{"formula": "strontium bismuth titanium oxide (SrBi2TiO6)", "sg": "R3", "case": "pressurized to 3 GPa", "xc": "SG4", "harmonic mean of the directional hole effective masses [m₀]": 2.705}
{"formula": "Pr2O2S", "sg": "P-3m1", "case": "+0.5% (11-20) biaxial strain", "xc": "DFT-PBEsol", "volume [Å³ per atom]": 17.6}